* monoclinic TaSn2PtSe8 (Pm, monoclinic), neutral vacant selenium site (VSe) (site 2 of 8), supercell size: 36 atoms: vdW-DF2 (remark: doubtful: the average over energy may be far from the value at the Fermi level itself, and can even change the other way) electronic DOS in a window of about ±0.4 eV centered on the Fermi energy 0.285 states/eV per atom
* rhombohedral Sc8Bi3AsTe4 (R-3m, rhombohedral), tellurium-site phosphorus (PTe) (site 1 of 2), 1-in-8 replacement: DFT-r2SCAN electronic DOS in a window of about ±0.4 eV centered on the Fermi energy 0.514 states/eV per atom
* orthorhombic AgCu4Al3 (Pmma, orthorhombic), silver-site lead (PbAg), 1-in-4 replacement: r2SCAN+SOC electronic DOS in a window of about ±0.4 eV centered on the Fermi energy 0.222 states/eV per atom
* trigonal Ba6NiCu (P-31c, trigonal), nickel-site zinc (ZnNi), 1-in-4 replacement: DFT-PBEsol electronic DOS in a window of about ±0.4 eV centered on the Fermi energy 1.052 states/eV per atom
* Y6LuGaO (F-43m): DFT-HSE06 electronic DOS in a window of about ±0.4 eV centered on the Fermi energy 0.569 states/eV per atom
* orthorhombic Ti7As2S2 (Imm2, orthorhombic), sulfur-site chlorine (ClS), 1-in-6 replacement: DFT-PBEsol electronic DOS in a window of about ±0.4 eV centered on the Fermi energy 0.636 states/eV per atom
* orthorhombic Zr3Fe2Si3 (Cmcm, orthorhombic): DFT-r2SCAN electronic DOS in a window of about ±0.4 eV centered on the Fermi energy 0.762 states/eV per atom
* monoclinic Au2Cu3InSn6 (Cm, monoclinic), neutral vacant tin site (VSn) (next to 4 Cu), supercell size: 36 atoms: r2SCAN+D3(BJ)-ATM electronic DOS in a window of about ±0.4 eV centered on the Fermi energy 0.372 states/eV per atom
* Ga3BNAs3 (P1), neutral Ga-on-As antisite (next to 4 Ga), 32-atom cell: DFT-PBEsol electronic DOS in a window of about ±0.4 eV centered on the Fermi energy 0.147 states/eV per atom
* tetragonal Hf2Ir (I4/mcm, tetragonal), iridium-site silver (AgIr), Ag doping level: 25%: LAK electronic DOS in a window of about ±0.4 eV centered on the Fermi energy 0.967 states/eV per atom
* tetragonal SrPt2ZnIn (I-4m2, tetragonal): DFT-PBEsol electronic DOS in a window of about ±0.4 eV centered on the Fermi energy 0.429 states/eV per atom
* cubic YFe4P12 (Im-3, cubic): DFT (LDA) electronic DOS in a window of about ±0.4 eV centered on the Fermi energy 0.535 states/eV per atom
* orthorhombic SnGe11 (C222, orthorhombic): WC electronic DOS in a window of about ±0.4 eV centered on the Fermi energy 0.059 states/eV per atom
* tetragonal LaCrFeP2 (I-4m2, tetragonal), iron-site copper (CuFe), 1-in-5 replacement: DFT-r2SCAN electronic DOS in a window of about ±0.4 eV centered on the Fermi energy 0.538 states/eV per atom, spin polarisation in the vicinity of the Fermi level 5.42 %, M_tot per cell 17.94 Bohr magnetons, largest single-site spin moment (m_max) 2.250 Bohr magnetons
* monoclinic Ba6NO3F2 (C2/m, monoclinic): DFT-HSE06 electronic DOS in a window of about ±0.4 eV centered on the Fermi energy 0.182 states/eV per atom
* trigonal Hf8Al2C3N3 (P-3m1, trigonal), neutral vacant nitrogen site (VN) (site 1 of 2), supercell size: 48 atoms: MGGAC electronic DOS in a window of about ±0.4 eV centered on the Fermi energy 0.283 states/eV per atom